rev-vdW-DF2//r2SCAN+rVV10 gives bis(ethylcyclopentadienyl)ruthenium adsorbed on a full inhibitor layer of butanoic acid (bound by nPrCOOH + OH* → C4H7O2* + H2O; 0.7 per nm²) on methylated a-SiO2 representing SiOCH, with surface densities of 2.8 nm⁻² for Si-CH3 and 1.4 nm⁻² for OH (1.45 nm² cell) (remark: not checked against measurements; one patch of a glass that a learned potential made; the slab may have a lower form) a molecular ΔE_ads (negative for binding) of -0.62 eV.

rev-vdW-DF2//r2SCAN+rVV10 gives isopropoxodimethylaluminium adsorbed on a full inhibitor layer of acetic acid (bound by AcOH → C2H3O2* + ½ H2; 7.6 per nm²) on pristine Ru(0001) (1.57 nm² cell) (remark: not checked against measurements; the inhibitors move aside, over an unknown barrier) a molecular ΔE_ads (negative for binding) of -0.83 eV.

optB88-vdW//r2SCAN+rVV10 gives H2O adsorbed on a full inhibitor layer of benzaldehyde (bound by benzaldehyde → C7H5O* + ½ H2; 2.0 per nm²) on pristine W(110) (1.48 nm² cell) (remark: r2SCAN+rVV10 missed its lab check on layers' densities and losses; includes a rearrangement of the surface) a molecular ΔE_ads (negative for binding) of -0.33 eV.

r2SCAN+rVV10 gives tetrakis(ethylmethylamido)hafnium adsorbed on β-Si3N4(0001) with 6.0 OH and 6.0 NH per nm² (1.50 nm² cell) (remark: not checked against measurements; the slab has a lower form) a molecular ΔE_ads (negative for binding) of -1.12 eV.